monoclinic SrAg2NiF6 (strontium silver nickel fluoride) (space group P21/c, No. 14)
functional: r²SCAN+U
zz component of the Ag electric-field-gradient tensor in its principal axis system: -4.21 ×10²¹ V/m²
η_Q(Ag): 0.67
zz component of the Sr electric-field-gradient tensor in its principal axis system: 3.16 ×10²¹ V/m²
η_Q(Sr): 0.37
Sr NQCC (absolute value): 23.3 MHz
highest nuclear quadrupole resonance frequency of strontium: 3.83 MHz

Ti2Si2AsSe (space group P4mm)
functional: r2SCAN
⟨q_Bader⟩(Ti): 1.44 e
⟨q_Bader⟩(Si): -0.52 e
⟨q_Bader⟩(As): -0.90 e
⟨q_Bader⟩(Se): -0.95 e

orthorhombic SrLuCuSeS2 (space group Cmcm, No. 63)
functional: r2SCAN
m_e*[100]: 0.35 m_e
electron effective mass m_e* along the c direction: 1.0 m_e
b-axis electron effective mass: 1.2 m_e

Cu3MnSe4 (space group P-43m)
functional: r2SCAN
unscreened free-electron (Drude) plasma energy: 1.75 eV
lowest plasmon excitation energy: 16.80 eV
absorptance averaged over the solar spectrum in the opaque limit: 71 %
visible light transmittance of a 10 nm film: 61 %
average interband dielectric loss factor ε″ over the 800–2500 nm band: 10

trigonal ordered Cs1.5Rb0.5CoCl4 (space group P-3m1, No. 164)
functional: r²SCAN+U+rVV10
electron density-of-states effective mass: 12 m_e
CB effective density of states at 300 K: 1.1e+21 per cm³
ΔE to next CB (same spin): 0.22 eV
effective mass (holes): 27 m_e
valence-band density-of-states effective mass: 16 m_e
hole effective density of states (Nv) at 300 K: 1.7e+21 per cm³

trigonal Rh2SnS3 (rhodium tin sulfide) (space group P-3m1, No. 164), tin-119 Mössbauer spectra
functional: r2SCAN
Sn Mössbauer shift δ (w.r.t. CaSnO3 or SnO2): 2.56 mm/s
Sn Mössbauer ΔE_Q: 0.80 mm/s
zz component of the Sn electric-field-gradient tensor in its principal axis system: -9.62 ×10²¹ V/m²
η_Q(Sn): 0.00

MgMn2I6 (space group C2/m)
functional: r²SCAN+U+rVV10
E above hull: 0.0 meV/atom
mass per unit volume: 4.84 g/cc
formation energy E_f calculated with spin–orbit coupling (SOC): -0.954 eV/atom

monoclinic Ag2CuFeO4 (silver copper iron oxide) (space group P2/m, No. 10)
functional: r²SCAN+U
incompressibility: 149 GPa

orthorhombic VW3Mo8 intermetallic (space group Immm, No. 71)
functional: r2SCAN
Bader volume averaged over V sites: 10.6 Å^3
Bader volume averaged over W sites: 16.8 Å^3
Bader volume averaged over Mo sites: 15.6 Å^3

Cs4SnBr6 (space group R-3c)
functional: r²SCAN+rVV10
hole effective mass in the ab plane: 5.6 m_e
hole effective mass along the c axis: 8.7 m_e

monoclinic Y6AsP3Se2 (space group C2/m, No. 12)
functional: r2SCAN
Bader volume averaged over Y sites: 15.4 Å^3
Bader volume averaged over As sites: 33.2 Å^3
Bader volume averaged over P sites: 30.9 Å^3
Bader volume averaged over Se sites: 31.9 Å^3

RbAuH3 (space group I4/mmm)
functional: r2SCAN
volume: 16.2 Å3/atom